{"compound": "an O vacancy with 2 N in place of 2 O beside it near the interface of amorphous La2O3 on amorphous SiO2", "system": "1.8 Å into the amorphous La2O3 from interface 1", "method": "HSE06", "remark": "one site in one model; the defect moves or rebonds away from this site; a lower structure may be missing; involves a charge at which two N have bonded as N2 or its anion; includes a wider rearrangement of the stack; an unsure charge correction; not checked against measurements", "passivation reaction energy (negative if exothermic) exchanging atoms with N2 molecules and O2 molecules (Fermi level at mid-gap of amorphous La2O3) [eV]": 6.73}
{"compound": "rhombohedral bismuth telluride", "system": "Tiᵢ center", "method": "G₀W₀@r²SCAN + r²SCAN+rVV10 relaxation energies", "remark": "a lower state may be missing; spin-orbit coupling matters here, and is left out; less sure for a partly filled d or f shell; a charge may not be stable; not converged with the cell's size; not checked against measurements", "transition level above valence band (+4/+3) [eV]": 0.25}
{"compound": "amorphous Al₂O₃/amorphous SiO₂ heterostructure", "system": "Si atom (bonded to 4 O at 1.56 to 1.76 Å; 3.8 Å from the defect's centre; 0.3 Å into the amorphous Al2O3 from the interface) at an O vacancy with added 2 H (charge +4; 2.4 Å into the amorphous Al2O3 from the interface) in a stack", "method": "HSE06", "remark": "one small model of the interface; includes a wider rearrangement of the stack; an unsure alignment; atoms move off their sites; the passivant doesn't stay bonded at the defect", "intrinsic-atomic-orbital (IAO) charge of Si (ground state) [e]": 1.77}
{"compound": "amorphous In-Ga-Zn oxide (In:Ga:Zn = 2:3:1)", "system": "O atom (bonded to 3 Ga at 1.86 to 2.09 Å), defect-free, quenched sample 7", "method": "LAK on r²SCAN geometries", "remark": "such values missed their lab check; a learned potential made the glass", "quadrupole coupling C_Q of ¹⁷O [MHz]": 3.91}
{"compound": "NbN", "space_group": "Fm-3m", "system": "under a constant hydrostatic pressure of 4 GPa, in tension along [111], other stresses relaxed, stress and strain counted from the hydrostatic state", "method": "PBEsol", "remark": "in r2SCAN the structure is unstable, or nearly so, even before it's strained", "true tensile stress (at 1% tensile strain) [GPa]": 1.96, "true tensile stress (at 2.5% tensile strain) [GPa]": 5.15, "true tensile stress (at 5% tensile strain) [GPa]": 11.0, "true tensile stress (at 7.5% tensile strain) [GPa]": 16.0, "true tensile stress (at 10% tensile strain) [GPa]": 20.1, "true tensile stress (at 11.2% tensile strain) [GPa]": 20.9}
{"compound": "the reaction SiH3CH3* → SiH2CH3* + H* on Ni/Si-terminated NiSi(111) precovered with 8.6 CO per nm²", "system": "1.16 nm² cell", "method": "r²SCAN+rVV10//rev-vdW-DF2", "remark": "the same calculation in rev-vdW-DF2 missed its lab check on clean surfaces' barriers; the surface itself rearranges", "activation barrier from the adsorbed reactant [eV]": 0.95, "energy of the transition state relative to the gas-phase reactant [eV]": 0.59, "energy of the transition state less that on the clean surface, both relative to the gas [eV]": 0.89}
{"compound": "Si(OH)₃–CH₃ + HF (aqueous Si–C cleavage, low-k organosilicate cluster model)", "system": "6 further explicit waters, etchant at 1 mol/L, associative path", "method": "LC-ωPBE-D3(BJ)/SMD//B3LYP-D4", "remark": "this method missed its lab check", "Gibbs energy barrier at 25 °C (largest rise from the reactants or any minimum reached first) [kJ/mol]": 174.3, "log10 of the Eyring rate per bond in s⁻¹ (25 °C, 1 mol/L of etchant)": -17.7}
{"compound": "amorphous In-Zn oxide (In:Zn = 5:1)", "system": "O atom (bonded to 3 In at 2.00 to 2.12 Å), defect-free, quenched sample 5", "method": "r²SCAN with semicore states", "remark": "such values missed their lab check; a learned potential made the glass", "quadrupole coupling C_Q of ¹⁷O [MHz]": 5.32}
{"compound": "O-vacancy defect near the interface between HfO₂ and Si(001)", "system": "6.5 Å into the amorphous HfO2 from interface 1, the upper (001) face of Si against HfO2, total charge 0, reaction: the O vacancy + H2 → 2 H on its cations", "method": "RPBE", "remark": "one path at one site in one model; the H2 is bound to the site; a doubtful saddle; no saddle lies above both ends; not checked against measurements", "energy of the transition state relative to the neutral site alone and H2 in the gas [eV]": 1.05}
{"compound": "B on Si's site with added H near the interface of pseudomorphic Si0.75Ge0.25 on Si(001)", "system": "0.7 Å into the Si from interface 1", "method": "r2SCAN", "remark": "one site in one model; not checked against measurements", "binding energy (positive if bound) relative to interstitial H 6.8 Å into the Si (Fermi level at the VBM of Si0.75Ge0.25) [eV]": 0.87, "binding energy (positive if bound) relative to interstitial H 6.8 Å into the Si (Fermi level at mid-gap of Si0.75Ge0.25) [eV]": 0.87, "binding energy (positive if bound) relative to interstitial H 6.8 Å into the Si (Fermi level at the CBM of Si0.75Ge0.25) [eV]": 0.34}
{"compound": "NiCl on Al-terminated NiAl(100)", "method": "RPBE//rev-vdW-DF2", "remark": "the same calculation in rev-vdW-DF2 missed its lab check", "formation energy (against Ni(s), HCl(g) and H2(g)) [eV]": -2.01}
{"compound": "MgAl₂O₄ (amorphous)", "system": "one He atom, at one cell's lowest site, centred 2.48 Å from the nearest atom of the undisturbed glass, closest contact He to O 2.54 Å", "method": "r²SCAN on r²SCAN+rVV10 geometries", "remark": "not checked against measurements; a learned potential made the glass", "solution energy (from the free gas, negative if bound) [eV]": 0.23}
{"compound": "the reactant complex of the gas-phase ligand exchange TaH3Cl2 + BH3 → TaH4Cl + BH2Cl", "system": "singlet", "method": "ωB97X-D3(BJ)", "H-B Mayer bond order (additional bond between the two reactants)": 0.61, "total Hirshfeld charge on the first reactant's atoms [e]": 0.05}
{"compound": "α-alumina", "space_group": "R-3c, No. 167", "system": "Ga_Al–V_O, charge +1, spin 1/2, about C1 symmetry, nucleus: O with 3 Al at 1.83 to 1.98 Å and 1 Ga at 2.05 Å, 2.05 Å from the atom with the most spin", "method": "HSE06", "remark": "this charge is never the stable one", "isotropic ¹⁷O hyperfine coupling a [MHz]": -36.0, "axial ¹⁷O hyperfine coupling b (A∥ = a + 2b) [MHz]": -8.07, "quadrupole coupling eQVzz/h of ¹⁷O [MHz]": 2.90, "field-gradient asymmetry η": 0.77, "net spin on the atom (in its Voronoi cell) [electrons]": 0.049, "net s spin on the atom (in its PAW sphere) [electrons]": 0.004}
{"compound": "HZO (HfZrO₄)", "space_group": "Pc, No. 7", "system": "Ga_Hf–Ti_Hf, an ordered alloy, in its lowest form at each charge", "method": "HSE06", "remark": "the pair may not be bound; the supercell may bias an open shell's anisotropy; not checked against measurements", "lowest principal value of the elastic dipole (positive if it expands the crystal) (charge -2, Fermi level at the valence band top) [eV]": -3.1, "middle principal value of the elastic dipole (positive if it expands the crystal) (charge -2, Fermi level at the valence band top) [eV]": 0.9, "highest principal value of the elastic dipole (positive if it expands the crystal) (charge -2, Fermi level at the valence band top) [eV]": 4.5}
{"compound": "hydroxylated bixbyite In₂O₃(111) (3.4 bridging OH nm⁻²)", "system": "reaction O-H* + Ti(NMe2)4 → O-Ti(NMe2)3* + HNMe2 (first ligand exchange), 1.78 nm² cell", "method": "rev-vdW-DF2//r²SCAN+rVV10", "remark": "r2SCAN+rVV10 missed its lab check on barriers; a barrierless path may exist; a lower path may exist; other bonds change too", "activation barrier (from the adsorbed state) [eV]": 0.25, "transition-state energy (relative to the separated reactants) [eV]": -0.88, "reverse barrier (from the adsorbed products) [eV]": 1.23, "overall barrier (largest rise from any state to a later one, desorption included) [eV]": 0.57}
{"compound": "film of SiO₂ on (001) Si₀.₇₅Ge₀.₂₅ fully strained to Si", "system": "Si atom (bonded to 2 Si at 2.34 to 2.36 Å and 1 Ge at 2.49 Å; 2.1 Å from the defect's centre; 7.8 Å into the Si0.75Ge0.25 from the interface) at a Si vacancy (charge -1; spin moment 1 μB; 8.9 Å into the Si0.75Ge0.25 from the interface) in a stack", "method": "HSE06 ΔSCF", "remark": "atoms' shifts narrowly missed their lab check; one small model of the interface; the alloy is an ordered stand-in; the mean of any spin-split line; the frozen core made Si's shifts 12% too large in test molecules", "core-level Si 2p binding-energy shift (relative to the mean line inside the Si0.75Ge0.25 without the defect) [eV]": -0.62}
{"compound": "gaseous SiCl3(hmds)", "system": "name: (bis(trimethylsilyl)amino)trichlorosilane", "method": "ωB97M-V//ωB97X-D3(BJ)", "change in the cation's energy on relaxing from the neutral's geometry [eV]": -0.57}
{"compound": "bare hexagonal La2O3(0001)", "system": "ordered monolayer of the thiol C10H5F17S (R-SH → RS* + H*, R = 1H,1H,2H,2H-perfluorodecyl, H* on a surface anion)", "method": "BEEF-vdW on rev-vdW-DF2 geometries", "remark": "not checked against measurements; a small difference, which magnifies errors; at one density or more, includes a rearrangement of the surface", "reaction energy per added molecule (on going from 2.49 to 2.99 per nm², negative if favourable) [eV]": -1.1, "reaction energy per added molecule (on going from 2.99 to 3.74 per nm², negative if favourable) [eV]": -2.6}
{"compound": "amorphous In-Ga-Zn oxide (In:Ga:Zn = 2:1:1)", "system": "Zn atom (bonded to 4 O; 3.31 Å from the defect) at interstitial H (charge -1; as H on metal; nearest metals In at 1.8 Å, In at 2.1 Å, In at 2.8 Å, Ga at 3.1 Å and In at 3.2 Å)", "method": "LAK on r²SCAN geometries", "remark": "such values missed their lab check; a learned potential made the glass; usually not the lowest form at this charge", "quadrupole coupling C_Q of ⁶⁷Zn [MHz]": 39.7}
{"compound": "•Si≡Si3 defect near the HfSiO₄/Si(001) interface", "system": "0.5 Å into the Si from interface 2, the lower (001) face of Si against HfSiO4, total charge 0, reaction: Si-F + H2O → Si-OH + HF", "method": "RPBE", "remark": "one path at one site in one model; an end point may not be fully relaxed; not checked against measurements", "energy of the initial state relative to the neutral passivated site alone and H2O in the gas [eV]": 0.59, "energy of the transition state relative to the neutral passivated site alone and H2O in the gas [eV]": 1.04, "energy of the final state relative to the neutral passivated site alone and H2O in the gas [eV]": 0.48}
{"compound": "pristine (110) face of RuO₂", "system": "ordered monolayer of the thiol C6H6S (R-SH → RS* + H*, R = phenyl, H* on a surface anion), 5.1 molecules per nm², 2 per cell", "method": "optB88-vdW on rev-vdW-DF2 geometries", "remark": "not checked against measurements; r2SCAN+rVV10's magnetism here may be an artefact; without spin, though the layer may be magnetic", "reaction energy per molecule (from the uncoated surface and the gas, negative if favourable) [eV]": -2.12}
{"compound": "amorphous SiO2 with 4.1 OH per nm²", "system": "band of the antisymmetric Si-C stretch of CH3 bonded to Si (mixed with the skeletal bend at Si bonded to two C, Cl and O; one mode per cell) at the reacting site after the step O-H* + SiMe3Cl → O-SiMe2Cl* + CH4, 1.5 nm² cell", "method": "r²SCAN+rVV10", "remark": "such values missed their lab check in r2SCAN+rVV10; one small patch, and a learned potential made the glass; the product may have lower forms", "harmonic wavenumber [cm-1]": 815, "harmonic wavenumber with D in place of H [cm-1]": 733}
{"compound": "diamond (carbon)", "system": "S_C–S_C, in its lowest form at each charge", "method": "r2SCAN", "transition level above valence band (+2/+1) [eV]": 2.14, "pressure coefficient of the transition level's height above the valence band (+2/+1) [meV/GPa]": -13, "pressure coefficient of the transition level's depth below the conduction band (+2/+1) [meV/GPa]": 18}